Task: estimate the DFT-HSE06 result for CdC2N4H8S2Br2 (space group Pnma).
Answer: computed E_gap 4.31 eV

Task: estimate the DFT-r2SCAN result for K(HF)(H2PO4) (space group P21/c).
Answer: density 2.20 g cm⁻³, E_compound − E_competing phases -4 meV per atom and E_coh 4.27 eV/atom

Task: estimate the DFT-r2SCAN result for the Y-Th compound YTh3 (space group C2/m).
Answer: rigidity modulus 31 GPa and Young's modulus 77 GPa

Task: estimate the DFT-r2SCAN result for a dilute P impurity in zirconium niobium carbide (Zr5NbC5) (space group C2/m).
Answer: enthalpy of solution of P substituting for C -1.37 eV, solution energy of P on the C site at saturation 1.37 eV and volume change per P atom substituting for C 11.8 Å³

Task: estimate the DFT-r2SCAN result for Ag2Ga2Se3S (space group C2).
Answer: volume per atom 23.9 Å³ per atom

Q: What does r2SCAN+rVV10 give for a neutral Te-site vacancy (V_{Te}) in CuIn3Sb2Te2 (space group Cmm2)?
A: The change in total cell magnetization due to one vacancy is 0.00 Bohr magnetons.

Task: estimate the DFT-HSE06 result for Cs4SiTe4 (space group P-43n).
Answer: computed direct band gap 2.82 eV and computed band gap including spin-orbit coupling 2.68 eV

Q: What does DFT-r2SCAN give for Hg15Cd16RuO16Se16 (space group P1) (remark: the magnetic order is undecided)?
A: The net spin moment is 0.01 μ_B/atom.

Q: What does DFT-r2SCAN give for a (001)-oriented surface of Sc-Co-Zn compound Sc2CoZn (space group P4/mmm)?
A: The r2SCAN-calculated energy of nondissociative adsorption of H2 is -0.12 eV.

Q: What does DFT-r2SCAN give for the (112) TiAl3-type NbGa3 surface?
A: The surface energy per unit area is 1.36 J/m^2.

Task: estimate the DFT-r2SCAN result for neodymium tantalum nitride (NdTa2N4) (space group Pnma).
Answer: incompressibility 242 GPa

Task: estimate the DFT-r2SCAN result for Ni5CuSi3 (space group P63/mcm).
Answer: net spin moment 0.00 μ_B/atom

Q: What does DFT-r2SCAN give for the Nd-Ni-Ga compound Nd3Ni6Ga2 (space group Im-3m)?
A: The enthalpy of formation is -0.43 eV/atom.

Task: estimate the r2SCAN+rVV10 result for beryllium arsenide (space group P42/nmc) (without spin polarization).
Answer: computed E_gap 0.94 eV

Task: estimate the DFT-HSE06 result for Ca5AlTi3TaSi5O25 (space group P-1).
Answer: enthalpy of formation -3.15 eV/atom

Task: estimate the r2SCANh result for yttrium bismuth indium oxide (YBi17In6O36) (space group P1).
Answer: enthalpy of formation -1.44 eV/atom

Task: estimate the DFT-r2SCAN result for YNi4Sb2 (space group P42/mnm).
Answer: enthalpy of formation -0.41 eV/atom

Task: estimate the DFT-HSE06 result for Tb2SnTe (space group R-3m) (remark: 4f moments left out).
Answer: net spin moment 0.00 μ_B/atom

Task: estimate the the study of adsorption in HSE06 (starting from r2SCAN+rVV10's structures) result for the (101) copper germanium telluride surface (space group Imm2) (remark: on one of two sides that nearly tie).
Answer: H adsorption energy (HSE06) -0.295 eV

Task: estimate the DFT-r2SCAN result for a (131)-oriented surface of hafnium niobium carbide (HfNb5C6) (space group C2/m).
Answer: work function 3.50 eV

Task: estimate the r2SCAN+rVV10 result for an interstitial Na atom (Na_{i}) in mercury cadmium telluride (Hg3CdTe4) (space group P-43m).
Answer: volume change on inserting one Na atom 22.2 Å³ and M_tot(host cell + one Na atom) − M_tot(host cell) 0.00 Bohr magnetons

Task: estimate the DFT-HSE06 result for Hg2Nb2O7 (space group Fd-3m).
Answer: net spin moment 0.00 μ_B/atom

Q: What does DFT-r2SCAN give for the (10-2) double perovskite LiSm2IrO6 surface?
A: The surface energy per unit area is 1.14 J/m^2.

Q: What does DFT-HSE06 give for Ba8Ge7O21(SO3) (space group P1)?
A: The volume per atom is 17.3 Å³ per atom.